Computed values

## (1 1 0)-oriented TiNb₃ surface (Fm-3m, no. 225), 9.2 Å thin film
HSE results
computed band gap: 0.0 eV

## chalcopyrite copper aluminium diselenide, Ag_Al, 1 out of 8
r²SCAN results
remark: doubtful: the moment doesn't fit the electron count, so bands are partly filled on this k-mesh
computed widest gap near the Fermi level: 1.398 eV
computed gap between filled and empty levels: 0.000 eV
observed: undoped CuAlSe2 (I-42d): band gap = 2.67 eV (direct)

## zircon lutetium vanadate, Pd_V, 1 out of 6
AK13 results
net spin moment of the cell: 1 μB
largest spin moment on one atom: 0.383 μB

## Rb₂ZnP₂Se₆ (P-1, no. 2)
SCAN+rVV10 results
computed widest gap near the Fermi level: 2.152 eV
computed gap between filled and empty levels: 2.152 eV